First-principles data

When ThAl₃ [P6₃/mmc] is calculated with DFT (r2SCAN), the heat of formation is -0.43 eV/atom. When ThAl3 (P63/mmc) is measured, the formation enthalpy is -26.7 kcal/mol (298 K).
When KLiTe [P4/nmm] is calculated with DFT (r2SCAN), the heat of formation is -1.27 eV/atom.
When Cu₃MgFe₂O₈ [R3̄m] is calculated with r2SCAN+U, the heat of formation is -1.34 eV/atom.
We ran DFT (r2SCAN) on Ti4NiC2 [Cmcm] and found that its heat of formation is -0.72 eV/atom.